Calculated properties

1. Nb4Ta4SiGe3 (space group Amm2): PBEsol lowest zone-center optical phonon frequency (negative if imaginary) -56.04 1/cm
2. BaFe2C2 (space group I4/mmm): AM05 lowest zone-center optical phonon frequency (negative if imaginary) 95.50 1/cm
3. L10 PtV, (100)-plane biaxial strain: +4.5%: MEAM (force field) lowest zone-center optical phonon frequency (negative if imaginary) 104.5 1/cm
4. RaS2 (space group C2/c, no. 15), (001)-plane biaxial strain: -1.6%: HISS lowest zone-center optical phonon frequency (negative if imaginary) 52.29 1/cm
5. Be2HgMgSe4 (space group I-4, no. 82), using the Be2CdHgSe4 cell parameters: r2SCAN lowest zone-center optical phonon frequency (negative if imaginary) 55.59 1/cm, average electronic part of the relative permittivity 6.360, isotropically averaged refractive index n(λ → ∞) 2.522, linear birefringence (e-ray index minus o-ray index) -0.131
6. ZnN6 (space group C2), -1.6% biaxial strain in the (001) plane: r2SCAN lowest zone-center optical phonon frequency (negative if imaginary) 45.73 1/cm, average electronic part of the relative permittivity 2.976, isotropically averaged refractive index n(λ → ∞) 1.725
7. CNTaW (space group P-6m2, no. 187): PBEsol lowest zone-center optical phonon frequency (negative if imaginary) 105.9 1/cm, phonon resistivity ρph perpendicular to c at T = 300 K 18.00 μΩ·cm, phonon-limited electrical resistivity ρc at 300 K 108.3 μΩ·cm, electron-phonon coupling strength λ 0.173, electronic mean free path at T = 300 K 14.71 nm
8. Li2O2Sr (space group I41/amd, no. 141): r2SCAN lowest zone-center optical phonon frequency (negative if imaginary) -103.4 1/cm
9. CN2Nb4Ta2 (space group C2, no. 5): PBEsol lowest zone-center optical phonon frequency (negative if imaginary) 136.1 1/cm, electron-phonon coupling strength λ 0.288, electronic mean free path at T = 300 K 8.120 nm
10. BeSe (space group P4/nmm): r2SCAN+D3(BJ) lowest zone-center optical phonon frequency (negative if imaginary) 138.0 1/cm, orientation-averaged phonon thermal conductivity at 300 K 33.41 W m-1 K-1, lattice thermal conductivity perpendicular to the c axis at 300 K 48.74 W m-1 K-1, c-axis lattice thermal conductivity at 300 K 2.750 W m-1 K-1, isotopically pure lattice thermal conductivity κ_pure at 300 K, averaged over x, y and z 37.06 W m-1 K-1
11. IrMo7 (space group Pm-3, no. 200): PBEsol lowest zone-center optical phonon frequency (negative if imaginary) 115.2 1/cm, electron-phonon coupling strength λ 0.747, electronic mean free path at T = 300 K 3.382 nm
12. Ga2GeZr (space group P4/mmm, no. 123): PBEsol (remark: doubtful) lowest zone-center optical phonon frequency (negative if imaginary) 39.16 1/cm